First-principles data

RPBE//rev-vdW-DF2 predicts that the reaction Al(N(CH3)2)(dmap)* → Al(dmap)* + N(CH3)2* on Al/Ni-terminated NiAl(110) (dmap: 1-dimethylamino-2-propoxide) (remark: this method puts whole depositions too far uphill) has a reaction energy with each species adsorbed separately of 0.61 eV.
optB88-vdW//r²SCAN+rVV10 predicts that the reaction [C3H5O]* + MoCl5 → Cl* + [C3H5O]MoCl4* at a full inhibitor layer of acetone (bound by acetone → C3H5O* + ½ H2; 4.6 per nm²) on clean Mo(110) (slab cell with a surface area of 1.54 nm²) (remark: not checked against measurements) has an E(adsorbed products) − E(separated reactants) of -1.58 eV.
r²SCAN+rVV10 predicts that the reaction MoCl5 → MoCl5* (between the inhibitors) at a full inhibitor layer of butylphosphonic acid (bound by BuPO3H2 → PC4H10O3* + H*; 3.8 per nm²) on bare C54-TiSi2(001) (1.57 nm² cell) (remark: not checked against measurements; the slab has a lower form) has an E(adsorbed products) − E(separated reactants) of -1.90 eV.
RPBE//rev-vdW-DF2 predicts that the reaction Mo((CH3)3CN)2(N(CH3)2)2* → Mo(CH3C(CH2)(CH3)N)((CH3)3CN)(N(CH3)2)2* + H* on Si-terminated tetragonal MoSi2(112) (remark: this method puts whole depositions too far uphill) has a reaction energy with each species adsorbed separately of -0.62 eV.
rev-vdW-DF2 on r²SCAN+rVV10 geometries predicts that the reaction P=O + H2O → P(OH)-OH of one molecule with one P=O bond in phosphosilicate glass (PSG) with P:Si = 1:8 (Si32P4O74 model) (averaged over 3 representative bonds) (remark: the same calculation in r2SCAN+rVV10 missed its lab check on reaction energies; the glass is a bond-switching model) has a Δ_rE relative to the infinitely separated molecule and glass, negative if exoergic of 0.37 eV.
HSE06-D3(BJ)//r²SCAN+rVV10 gives the reaction O-H* + Ru(EtCp)2 → O-Ru(EtCp)* + EtCpH (Ru(EtCp)2 = bis(ethylcyclopentadienyl)ruthenium) on a-Al2O3 with a surface OH coverage of 7.2 per nm² (slab cell with a surface area of 1.11 nm²) (remark: not checked against measurements; one patch of a glass that a learned potential made; the slab has a lower form) an E(adsorbed products) − E(separated reactants) of 0.50 eV, a reaction energy from the separated reactants to the separated products of 1.44 eV and a by-product desorption energy of 0.94 eV.
r²SCAN+rVV10 predicts that the etch step (*Si)2SiF2 + F2(g) → (*Si)SiF3 + *SiF (F2 breaking the Si-Si back bond; once the site has reacted with 1 HF) on Si(111) with every top Si atom bearing a single H (A = 1.15 nm² per surface cell) (remark: not checked against measurements) has an energy change of reaction from isolated reactants to product, best site found of -7.61 eV.
rev-vdW-DF2 predicts that hydrogen transfer from SiH2N(CH3)2* to the Sc/Si-terminated ScSi(010) surface (c < a < b axis convention) to give SiHN(CH3)2* and H* (remark: not checked against measurements; the program warned about an electronic state) has a reaction energy with each species adsorbed separately of -0.22 eV.
rev-vdW-DF2 on r²SCAN+rVV10 geometries predicts that the reaction Ga-O + H2 → Ga-H + H-O of one molecule with one Ga-O bond in InGaZnO4 in the amorphous state (at one 1.86 Å bond picked as typical, with the attacked Ga bonded to 4 O, and the leaving O to 2 Ga, 1 Zn and 1 In at angles of 83°, 98° and 116° to the bond) (remark: the same calculation in r2SCAN+rVV10 missed its lab check on reaction energies; a learned potential made the glass; other bonds change too; the search is unsure in glasses with a metal; reducing the cations instead may be far more favourable; the attacked bond doesn't fully break) has a Δ_rE relative to the infinitely separated molecule and glass, negative if exoergic of 0.68 eV.
rev-vdW-DF2 gives the reaction OH* → H* + O* on N-terminated ε-TaN(10-11) (remark: not checked against measurements) a reaction energy with each species adsorbed separately of -1.10 eV.
ωB97M-V//r²SCAN+rVV10 gives the reaction Hf(NMe2)4 → HfC8H24N4(H)* (in which the surface's O-H bond parts, with what it took from the surface in brackets; Hf(NMe2)4 = tetrakis(dimethylamido)hafnium) at a full inhibitor layer of ethanethiol (bound by EtSH + OH* → C2H5S* + H2O; 3.3 per nm²) on a-HfO2 with a surface OH coverage of 6.7 per nm² (slab cell with a surface area of 1.19 nm²) (remark: not checked against measurements; one patch of a glass that a learned potential made) an E(adsorbed products) − E(separated reactants) of -1.63 eV.
HSE06-D3(BJ)//r²SCAN+rVV10 with a ωB97M-V cluster correction predicts that the etch step (*O)2Si(CH3)2 + H2O(g) → (*O)Si(CH3)2(OH) + *OH (H2O breaking the Si-O back bond) on amorphous SiO2 with 4.1 Si-CH3 per nm² (at the Si that starts bonded to O at 1.64, O at 1.65, C at 1.84 and C at 1.85 Å, whose 1.64 Å bond breaks, 1.45 nm² cell) (remark: not checked against measurements; may include the release of crowding strain; one patch of a glass that a learned potential made; one site of one small amorphous model) has an energy change on forming the product from the separated reactants of -0.32 eV.